First-principles data

Q: What does r²SCAN+U give for elpasolite K2NaFeF6?
A: The density is 3.16 g cm⁻³.

Q: What does r²SCAN give for Sr4InSi (space group C2/c)?
A: The density is 3.56 g cm⁻³.

Q: What does r²SCAN+U give for Sr2CrTaO6 (space group I4/m)?
A: The density is 6.83 g cm⁻³.

Q: What does r²SCAN give for Al2B24C (space group Pnn2)?
A: The density is 2.69 g cm⁻³.

Task: estimate the r²SCAN result for CaAg2In2 (space group P4/nmm).
Answer: density 6.70 g cm⁻³

Q: What does r²SCAN give for Sr2In7Si (space group P-4m2)?
A: The density is 5.90 g cm⁻³.

Task: estimate the r²SCAN result for TiFe3Al2 (space group P4/mmm).
Answer: density 6.05 g cm⁻³

Q: What does r²SCAN+rVV10 give for La4C2S (space group R-3m)?
A: The density is 5.64 g cm⁻³.

Task: estimate the r²SCAN result for Sn8Bi (space group I4/mmm).
Answer: density 7.71 g cm⁻³

Q: What does r²SCAN+U give for MgCoF5 (space group C2/c)?
A: The density is 3.54 g cm⁻³.

Task: estimate the r²SCAN+rVV10 result for C4H10N8O6Sr (space group P-1).
Answer: density 2.18 g cm⁻³

Task: estimate the r²SCAN result for AgBiF5 (space group C2/c).
Answer: density 5.41 g cm⁻³

Task: estimate the r²SCAN result for V2NiGa (space group P4/mmm).
Answer: density 7.48 g cm⁻³

Q: What does r²SCAN+U give for CoHfF6 (space group R-3m)?
A: The density is 4.46 g cm⁻³.

Task: estimate the r²SCAN+rVV10 result for CuZn2SbSe4 (space group I-42m) (remark: elastically unstable).
Answer: density 5.34 g cm⁻³

Task: estimate the r²SCAN result for Ba4CaZr5O15 (space group P4/m).
Answer: density 5.82 g cm⁻³

Q: What does r²SCAN give for SrAu5Si2 (space group Immm)?
A: The density is 11.9 g cm⁻³.

Task: estimate the r²SCAN result for BiAlO3 (space group R-3c).
Answer: density 8.77 g cm⁻³
Measurements on BiAlO3 (perovskite, R3c) find a density of 8.201 g/cm³ (from unit-cell volume).

Q: What does r²SCAN+rVV10 give for LiClO2 (space group P42/ncm) (remark: elastically unstable)?
A: The density is 2.26 g cm⁻³.

Task: estimate the r²SCAN result for Cu3Au3Ga2 (space group R32).
Answer: density 12.8 g cm⁻³

Task: estimate the r²SCAN result for Ti3GaN (space group P4/mbm).
Answer: density 5.52 g cm⁻³

Task: estimate the r²SCAN result for UGeTe (space group I4/mmm).
Answer: density 9.48 g cm⁻³
When it is measured, the density is 9.81 g/cm³ (tetragonal, X-ray density).

Task: estimate the r²SCAN result for U2Co3Si5 (space group Ibam).
Answer: density 8.91 g cm⁻³
In the lab, it shows a density of 8.79 g/cm³ (X-ray density, X-ray diffraction).

Q: What does r²SCAN give for AgPtF5 (space group C2/c)?
A: The density is 6.25 g cm⁻³.